Simulation summary

Calculations on a neutral Vac_Al center (next to 8 Al and 4 Ta) in TiTaAl4 intermetallic (I-4m2, #119) (24-site supercell) with HISS yield an electronic density of states near the Fermi level (within about 0.4 eV) of 0.339 states/eV per atom. With rMGGAC, we obtain for AsTe (Fm-3m, #225) an electronic density of states near the Fermi level (within about 0.4 eV) of 0.487 states/eV per atom. Calculations on a Hg_Al center (site 4 of 4) in Al4N2PAs (R3m, #160) (1 in every 16 substituted) with HSE06 hybrid DFT yield an electronic density of states near the Fermi level (within about 0.4 eV) of 0.073 states/eV per atom. With SCAN, we obtain for B4AlSbP2As2 (Imm2, #44) an electronic density of states near the Fermi level (within about 0.4 eV) of 0.114 states/eV per atom. Calculations on a Pd_Rh center (site 1 of 3) in Sr2Rh4AgSb3 (strontium rhodium silver antimonide) (P-4m2, #115) (1 in every 16 substituted) with r2SCAN meta-GGA yield an electronic density of states near the Fermi level (within about 0.4 eV) of 0.630 states/eV per atom. With optB88-vdW, we obtain for HfTe4 (hafnium telluride) (P4/mcc, #124) an electronic density of states near the Fermi level (within about 0.4 eV) of 0.267 states/eV per atom. With GGA-PBEsol, we obtain for a neutral Pd-on-Sn antisite in Pd2AgSn (P4/mmm) (32-atom cell) an electronic density of states near the Fermi level (within about 0.4 eV) of 0.390 states/eV per atom. Calculations on a Zn_Al center in Hf3AlN2 (hafnium aluminum nitride) (P63/mmc, #194) (1 in every 8 substituted) with GGA-PBEsol yield an electronic density of states near the Fermi level (within about 0.4 eV) of 0.414 states/eV per atom. Calculations on a neutral Vac_C center (site 1 of 6) in Al4Hf2ZrC6 (aluminum hafnium zirconium carbide) (R3m, #160) (52-site supercell) with HSE06 hybrid DFT yield an electronic density of states near the Fermi level (within about 0.4 eV) of 0.122 states/eV per atom. Calculations on V3Al2C (vanadium aluminum carbide) (P4132, #213) with revTPSS yield an electronic density of states near the Fermi level (within about 0.4 eV) of 0.524 states/eV per atom. With HSE06 hybrid DFT, we obtain for a neutral O_i center in SrScPt2Zn intermetallic (I-4m2, #119) (25-site supercell) an electronic density of states near the Fermi level (within about 0.4 eV) of 0.382 states/eV per atom. With HSE06 hybrid DFT, we obtain for a Sb_Sn center (site 1 of 3) in La2Pd3ZnSn4 intermetallic (C222, #21) (1 in every 12 substituted) an electronic density of states near the Fermi level (within about 0.4 eV) of 0.361 states/eV per atom. With HISS, we obtain for an Y_Ca center (next to 10 Ag and 8 Zn) in Ca2Ag5Zn5 intermetallic (Pmmm, #47) (1 in every 4 substituted) an electronic density of states near the Fermi level (within about 0.4 eV) of 0.375 states/eV per atom. With r2SCAN meta-GGA, we obtain for Os substituting for Ru in RuSn2 (I4/mcm) (12.5% Os) an electronic density of states near the Fermi level (within about 0.4 eV) of 0.615 states/eV per atom. Calculations on MnRh2In (P4/mmm) (under -1% of biaxial strain in the (001) plane) with BEEF-vdW yield an electronic density of states near the Fermi level (within about 0.4 eV) of 0.611 states/eV per atom, a spin polarisation near the Fermi level of 62.56 % and a largest atomic spin magnetic moment of 3.566 Bohr magnetons. Calculations on a neutral W_Ti center in Ti2WIn intermetallic (P4/mmm, #123) (32-site supercell) with r²SCAN+SOC yield an electronic density of states near the Fermi level (within about 0.4 eV) of 0.583 states/eV per atom.